Simulation summary

Within r2SCAN+rVV10, tetraisopropoxohafnium adsorbed on clean Co(0001) (1.47 nm² cell) is found to have a minimum interatomic distance between Hf of the adsorbed molecule and Co of the substrate surface of 2.56 angstrom, a minimum interatomic distance between O of the adsorbed molecule and Co of the substrate surface of 2.10 angstrom, a percentage elongation of the most stretched Hf-O bond of the adsorbate of 14 % and a net Bader charge on the adsorbed molecule of -0.18 e.